Computed values

We ran HSE06 ΔSCF on r2SCAN+rVV10 geometries on a C atom (in a molecule with no bond to the surface; bonded to 4 C) of intact adsorbed dicobalt hexacarbonyl tert-butylacetylene on amorphous SiO2 with 4.1 Si-CH3 per nm² (coverage 0.69 per nm²) (remark: its lab check passed, but had no case like this; one small patch, and a learned potential made the glass) and found that its C 1s BE (vs. E_vac of the adsorbate-free surface, one-point calibration to experiment) is 290.22 eV.
When a C atom (in a molecule with no bond to the surface; bonded to H, O and 2 C) of intact adsorbed iPrOH on hydroxylated α-Al₂O₃(0001) surface with 15.3 bridging OH groups per nm² (areal coverage of 0.73 per square nanometer) is calculated with HSE06 ΔSCF on r2SCAN+rVV10 geometries, the C 1s BE (vs. E_vac of the adsorbate-free surface, one-point calibration to experiment) is 291.22 eV.
We ran PBEsol ΔSCF on r2SCAN+rVV10 geometries on a C atom (in C2H3O; bonded to O and C, and to Ru of the surface) of reacted MeCHO (split into C2H3O (on Ru) and H (on Ru)) on bare Ru(0001) (coverage 0.99 per nm²) (remark: other products may be lower) and found that its C 1s BE (vs. EF, one-point calibration to experiment) is 285.33 eV.